According to HSE06 on r2SCAN+rVV10 geometries, zinc-blende-type Al₀.₆₇Sc₀.₃₃N alloyed with Ca and Hf at cation fractions of 4.17% and 4.17%, respectively (0 GPa, Al₂₈Sc₁₆Hf₂Ca₂N₄₈ quasirandom supercell, single configuration) (remark: this method missed its lab check) has a theoretical E_gap (counting any defect levels) of 3.5 eV.
At the HSE level, the Hf_Zr–Al_Zr pair in baddeleyite (ZrO₂) (charge 0, spin 1/2, about C1 symmetry, nucleus: O with 3 Zr at 2.03 to 2.18 Å, 2.97 Å from the atom with the most spin) (remark: a lower, rearranged state exists) shows an isotropic ¹⁷O hyperfine constant A_iso of -3.28 MHz, a ¹⁷O anisotropic HFCC A_aniso (A∥ = A_iso + 2A_aniso) of -3.57 MHz, a ¹⁷O CQ of -0.92 MHz, an asymmetry parameter η of 0.60, a spin density integrated over the atom's Voronoi cell of 0.019 electrons and a s-orbital spin population in the atom's PAW sphere of 0.001 electrons.
At the r2SCAN+rVV10 level, the band of the Hf-O stretch of OH bonded to Hf (the lower in wavenumber of 2 such; one mode per cell) at the reacting site before the step O-H* + O-Hf(OH)3* → (O)2Hf(OH)2* + H2O (earlier: HfCl4 binds at O-H and loses Cl as HCl, then H2O replaces the grafted group's Cl with OH, releasing HCl (three times)) on amorphous SiO₂ with 4.1 OH/nm² (cell covering 1.5 square nanometres) (remark: one small patch, and a learned potential made the glass) shows a mean length of the bonds involved in the stretch of 2.003 Å and an interatomic force constant along the bond axis, from the Cartesian Hessian of 16.8 eV/Å².
According to r²SCAN, an O atom (bonded to 2 In and 2 Zn; 3.21 Å from the defect) at interstitial H (charge +1; as a hydroxyl; nearest metals In at 2.6 Å, In at 2.7 Å, In at 2.7 Å, Zn at 2.8 Å and In at 2.9 Å) in amorphous InZnO_x (In/Zn = 2/1) (remark: not checked against measurements; a learned potential made the glass; includes a lasting rearrangement of the glass; without the cell's charged background, about 0.2 eV higher per unit of positive charge; with the core hole its sign may differ) has an initial-state ΔBE(O 1s) vs. the O mean in the defect-free film of -0.17 eV and a defect-induced initial-state shift in the O 1s binding energy of the same atom of 0.06 eV.
At the r²SCAN level, an α-In2Se3-type monolayer of AlGaS2Se (S-Al-Se-Ga-S from the bottom) (the polar form is the one with its fourfold metal below, in a form with sixfold metals and the middle anion centred (AbCaB), on its own relaxed lattice) (remark: not checked against measurements) shows an energy relative to the polar phase of 42.25 meV per 5-atom cell.
According to r2SCAN+rVV10, HNMe2 adsorbed on bare tetragonal W2N(001), of the β-Mo2N type (coverage 0.68 per nm², intact) (remark: the surface is metastable, as it has a lower form) has a net charge of the adsorbed species by Bader partitioning of 0.02 e and a change in work function on adsorption (ΔΦ) of -0.58 eV.
At the HSE06 on r2SCAN geometries level, a Ga atom (bonded to 4 O; 3.76 Å from the defect) at interstitial H (charge +1; as a hydroxyl; nearest metals Zn at 2.4 Å, Ga at 2.5 Å, Zn at 2.6 Å, Ga at 2.6 Å and Zn at 2.8 Å) in amorphous GaZnO_x (Ga/Zn = 1/5) (remark: such values missed their lab check; a learned potential made the glass) shows a ⁷¹Ga quadrupolar coupling constant C_Q of 28.2 MHz.
According to transition-state theory with Eckart tunneling on PW6B95-D3(BJ)//ωB97X-D3(BJ), the gas-phase protolysis WOF4 + HN(CH3)2 → WO(N(CH3)2)F3 + HF (remark: the same calculation in ωB97M-V missed its lab check on rates) has a common logarithm of the high-pressure limiting rate coefficient in cm³ molecule⁻¹ s⁻¹ at 100 °C of -17.8, a common logarithm of the high-pressure limiting rate coefficient in cm³ molecule⁻¹ s⁻¹ at 200 °C of -16.9, a common logarithm of the high-pressure limiting rate coefficient in cm³ molecule⁻¹ s⁻¹ at 300 °C of -16.3 and a common logarithm of the high-pressure limiting rate coefficient in cm³ molecule⁻¹ s⁻¹ at 400 °C of -15.9.
According to r2SCAN+rVV10, a single V adatom on monolayer 1T-ZrS2 (remark: may depend on the cell and k-mesh) has a shortest distance to an S atom at the transition state of the lowest-barrier hop of 2.29 Å, a height above the topmost atom of the clean surface at the saddle point of the lowest-barrier hop of 1.01 Å, a Bader partial charge at the lowest-barrier hop's transition state of 1.11 e and a Hirshfeld spin moment (absolute value) of the diffusing adatom at the top of the lowest hopping barrier of 3.02 μ_B.
At the r2SCAN on r2SCAN+rVV10 geometries level, a surface O atom (bonded to Ga and In, and to Sn of the adsorbate; 0.4 Å below the adsorbate-free surface's top heavy atom) beside the adsorbed product of the step O-H* + O-Sn(NMe2)3* → (O)2Sn(NMe2)2* + HNMe2 (earlier: Sn(NMe2)4 binds at O-H and loses NMe2 as HNMe2) on amorphous InGaZnO4 with 6.9 OH per nm² (coverage 0.86 per nm²) (remark: one small patch, and a learned potential made the glass; the surface is metastable, as it has a lower form; the product may have lower forms) shows a Q_Bader of O (ground state) of -1.27 e and a net Bader charge of the core-ionized oxygen atom, core-hole charge included of -0.79 e.
At the r2SCAN with semicore states level, an O atom (bonded to 1 Ga and 2 Zn at 1.80 to 1.93 Å) in amorphous GaZnO_x (Ga/Zn = 2/1) (defect-free quenched configuration #3) (remark: such values missed their lab check; a learned potential made the glass) shows a C_Q(¹⁷O) of 5.54 MHz.
At the HSE level, an O vacancy with added H near the interface of amorphous ZrO2 on amorphous Al2O3 (5.4 Å into the amorphous ZrO2 from interface 1) (remark: one site in one model; the passivant doesn't stay bonded at the defect; includes a wider rearrangement of the stack; this method missed its lab check) shows a (+3/+1) charge transition level above the VBM of amorphous ZrO₂ of 3.13 eV.
At the harmonic transition-state theory on optB88-vdW//rev-vdW-DF2 level, the reaction Nb(CH3)3Cl2* → Nb(CH2)(CH3)2Cl2* + H* on Si-terminated NbSi2(10-12) precovered with 13.7 Si per nm² (1.53 nm² cell) (remark: the same calculation in rev-vdW-DF2 missed its lab check on clean surfaces' barriers; the layer has a lower arrangement that the search missed; may be too fast, as any rise to the separated fragments isn't counted) shows a log10 of the probability of reaction per surface impingement from the gas at 300 °C of -6.1.
At the LAK on r2SCAN geometries level, a Ga atom (bonded to 5 O at 1.87 to 2.12 Å) in amorphous Ga-Zn oxide (Ga:Zn = 5:1) (defect-free, quenched sample 5) (remark: such values missed their lab check; a learned potential made the glass) shows a ⁷¹Ga quadrupolar coupling constant C_Q of -14.2 MHz.
According to ωB97M-V/SMD//B3LYP-D4, aqueous H₂O₂ with F⁻ oxidizing the Ge-Ge bond of the germanium model cluster Ge(OH)₃-GeH₃ (extra explicit H2O: 3, etchant: 1 M and preassociated, oxidation: multistep) (remark: this method missed its lab check; the change with temperature is unreliable; probably too high, as this functional overestimates saddles with a long O-O bond; ωB97M-V's barriers for Ge and SiGe are far above those from measured etch rates) has a maximum Gibbs energy rise from the reactants or any minimum to a later transition state at 80 °C of 131.1 kJ mol⁻¹ and a log10 of the Eyring rate constant per bond (s⁻¹) at 80 °C and 1 M preassociated etchant of -6.5.
According to HSE, the V_Ga–Sc_Ga pair in Ga1 N1 (charge -2, spin 1/2, about C1 symmetry, nucleus: Sc with 4 N at 1.94 to 2.17 Å, part of the defect, 4.59 Å from the atom with the most spin) (remark: transition-metal guests' couplings missed their lab check) has a smallest-magnitude principal value of the ⁴⁵Sc hyperfine tensor of 0.14 MHz, an intermediate-magnitude principal value of the ⁴⁵Sc hyperfine tensor of -0.26 MHz, a largest-magnitude principal value of the ⁴⁵Sc hyperfine tensor of -0.88 MHz and a core spin-polarisation part of the isotropic HFCC of scandium-45 of -0.06 MHz.
At the PBE0-D3(BJ)//ωB97X-D3(BJ) level, the gas-phase ligand exchange GaF3 + SiH2I2 → GaF2I + SiH2FI (remark: not checked against measurements) shows an enthalpy of reaction at 298 K of -99.2 kJ mol⁻¹.
According to DD-PBE0 on HSE06 geometries, Ga on Al's site next to Li on Al's site in wurtzite AlN (P63mc) (charge -1, spin 1/2, about Cs symmetry, nucleus: N with 3 Al at 1.88 to 1.89 Å and 1 Ga at 1.97 Å, 2.97 Å from the atom with the most spin) has a ¹⁴N isotropic hyperfine coupling constant of 3.38 MHz, a dipolar hyperfine coupling T of ¹⁴N (A∥ = A_iso + 2T) of 2.49 MHz, a ¹⁴N quadrupole coupling constant e²qQ/h of 1.11 MHz and a spin density integrated over the atom's Voronoi cell of 0.043 electrons.
At the CCSD(T)//ωB97X-D3(BJ) level, the exchange reaction MoHF₅(g) + SiH₄(g) → MoH₂F₄(g) + SiH₃F(g) (remark: not checked against measurements; a lower saddle may exist; its basis overbinds saddles with such heavy atoms, so the barrier is probably too low) shows an activation enthalpy ΔH‡ at 298 K for the singlet pathway from isolated reactants of 53.8 kJ mol⁻¹.
At the binary-encounter-Bethe (BEB) theory on G0W0 levels//ωB97X-D3(BJ) level, gaseous Nb(SH) (name: (sulfanyl)niobium) (remark: not checked against measurements) shows a maximum total electron-impact ionization cross section of 12.2 Å² and an E(σ_max) for electron-impact ionization of 54 eV.
According to ωB97M-V/C-PCM//B3LYP-D4, the aqueous reaction NH2OH + H16Si10 (SMILES [SiH2]1[SiH]2[SiH2][SiH]3[SiH2][SiH]1[SiH2][SiH]([SiH2]2)[SiH2]3) → H19NOSi10 (SMILES NO[SiH2][SiH]1[SiH2][SiH]2[SiH2][SiH2][SiH2][SiH]([SiH2]1)[SiH2]2) (1 M undissociated species in pure water, implicit solvent only) (remark: checked against only a few measurements) has a reaction Gibbs energy ΔrG at 25 °C of -21.0 kJ mol⁻¹.
According to LAK on r2SCAN geometries, an O atom (bonded to 2 Ga and 1 Zn; 3.36 Å from the defect) at interstitial H (charge +1; as a hydroxyl; nearest metals Zn at 2.4 Å, Ga at 2.5 Å, Zn at 2.5 Å, In at 2.9 Å and In at 3.1 Å) in amorphous In-Ga-Zn-O (In:Ga:Zn = 3:2:1) (remark: such values missed their lab check; a learned potential made the glass) has a C_Q(¹⁷O) of 4.92 MHz.
According to PBEsol on HSE06 geometries, the V_O–Mg_Hf pair in Hf1 O2 (Pca2₁, orthorhombic) (charge -1, spin 1/2, on the O site with 3 Hf at a mean 2.10 Å, about C1 symmetry, nucleus: O with 3 Hf at 2.06 to 2.15 Å and 1 Mg at 2.47 Å, 4.18 Å from the atom with the most spin) (remark: the electron may be partly the host's own) has an isotropic ¹⁷O hyperfine constant A_iso of -15.2 MHz, a ¹⁷O anisotropic HFCC A_aniso (A∥ = A_iso + 2A_aniso) of -1.49 MHz, a ¹⁷O CQ of -1.25 MHz and a spin density integrated over the atom's Voronoi cell of 0.026 electrons.
At the HSE level, Ag on Zn's site next to Na on Zn's site in wurtzite ZnO (P63mc) (charge -1, spin 1/2, about Cs symmetry, nucleus: Ag with 4 O at 2.02 to 2.26 Å, part of the defect and with the most spin) (remark: sensitive to the k-mesh) shows a spin density integrated over the atom's Voronoi cell of 0.431 electrons, a s-orbital spin population in the atom's PAW sphere of 0.002 electrons, a site-projected net spin of p character (PAW sphere) of 0.004 electrons and a Nd↑ − Nd↓ in the atom's PAW sphere of 0.399 electrons.